First-principles data

| Crystal | System | Method | Remark | Oxygen-17 quadrupolar coupling C_Q [MHz] |
|---|---|---|---|---|
| amorphous InGaZnO4 | O atom (bonded to 1 In, 1 Ga and 2 Zn; 3.04 Å from the defect) at an O vacancy (charge 0; the missing O was bonded to 1 In and 3 Zn; nearest metals Zn at 1.7 Å, Zn at 1.9 Å, In at 2.0 Å, Zn at 2.5 Å and Ga at 3.5 Å) | HSE06 on r2SCAN geometries | such values missed their lab check; a learned potential made the glass; it may ionize in a larger cell | -2.72 |
| non-crystalline Ga2O3 | O atom (bonded to 3 Ga; 3.30 Å from the defect) at an O vacancy holding two H (charge +2; as one H on metal and a hydroxyl; the missing O was bonded to 4 Ga; nearest metals Ga at 1.8 Å, Ga at 2.1 Å, Ga at 2.2 Å, Ga at 2.4 Å and Ga at 3.3 Å) | HSE06 on r2SCAN geometries | such values missed their lab check; a learned potential made the glass | 5.76 |
| amorphous In-Ga-Zn oxide (In:Ga:Zn = 1:1:2) | O atom (bonded to 2 Ga and 1 Zn at 1.83 to 1.87 Å), defect-free, quenched sample 2 | r2SCAN with semicore states | such values missed their lab check; a learned potential made the glass | 5.41 |
| amorphous In-Zn oxide (In:Zn = 1:3) | O atom (bonded to 4 Zn; 3.22 Å from the defect) at an O vacancy (charge 0; the missing O was bonded to 1 In and 3 Zn; nearest metals Zn at 1.4 Å, Zn at 1.8 Å, In at 2.0 Å, Zn at 2.5 Å and Zn at 3.1 Å) | HSE06 on r2SCAN geometries | such values missed their lab check; a learned potential made the glass; the structure isn't a minimum in HSE06 | -1.50 |